DFT results

tetragonal ZrMoAl<sub>6</sub> (P4/mmm) was studied in HSE06, where its near-Fermi-level density of states (DOS, window half-width ≈ 0.4 eV) equals 0.196 states/eV per atom.
monoclinic UCrO<sub>4</sub> (0 0 1) (P2<sub>1</sub>/c) (5.3 Å thick film) was studied in PBEsol, where its magnetization M equals 0.7 Bohr magnetons per atom.
orthorhombic Ir<sub>2</sub>Pd<sub>2</sub>Co<sub>3</sub>NiSi<sub>4</sub> (Fmm2) was studied in PBEsol+SOC (remark: doubtful: it includes the strain energy of another functional's geometry), where its enthalpy of mixing ΔH<sub>mix</sub> from the P4mm end members IrPdNi<sub>2</sub>Si<sub>2</sub> and IrPdCo<sub>2</sub>Si<sub>2</sub> equals -1.618 meV/atom.
Y substituting for Ag in Ti2Ag (I4/mmm) (1 in 9) was studied in r2SCAN+SOC, where its near-Fermi-level density of states (DOS, window half-width ≈ 0.4 eV) equals 0.862 states/eV per atom.
Within r2SCAN+SOC, the (010) surface of Cu2CdGeS3Te (Cm) (15.8 Å film) (remark: doubtful: it includes the strain energy of another functional's geometry) is found to have a surface formation energy of 0.5 J m⁻².
Within PBEsol, rhombohedral PdAu<sub>8</sub>Zn<sub>6</sub> (0001) (R-3) (10.6 Å thick film) is found to have a work function Φ of 5.0 eV.
Within HSE06, Ga<sub>Al</sub> in tetragonal MnAlSi (P4/nmm) (on 1 of 8 sublattice sites) (remark: doubtful) is found to have a substitution energy E<sub>sub</sub> of 0.2 eV.
Sn<sub>Cu</sub> (site 1 of 2) in enargite-type Cu<sub>3</sub>PSe<sub>4</sub> (on 1 of 12 sublattice sites) was studied in rVV10 (remark: doubtful: it includes the strain energy of another functional's geometry), where its substitution energy E<sub>sub</sub> equals 0.6 eV.
Within r2SCAN, orthorhombic CaAg<sub>2</sub>TeSe<sub>4</sub> (1 1 0) (Imma) (11.3 Å thick film) is found to have an ionisation energy of 4.9 eV.
Within r2SCAN+D3(BJ), an isolated sheet of trigonal Nb<sub>2</sub>CSe<sub>2</sub> (P-3m1) (1L nanosheet) is found to have a near-Fermi-level density of states (DOS, window half-width ≈ 0.2 eV) of 0.184 states/eV per atom.
Within PBEsol, Ga<sub>Rh</sub> in tetragonal Ti<sub>2</sub>Rh (I4/mmm) (on 1 of 9 sublattice sites) is found to have a substitution energy E<sub>sub</sub> of 1.2 eV.
V<sub>W</sub><sup>0</sup> in tetragonal Be<sub>12</sub>W (I4/mmm) (52-atom host supercell) was studied in LDA, where its near-Fermi-level density of states (DOS, window half-width ≈ 0.4 eV) equals 0.168 states/eV per atom.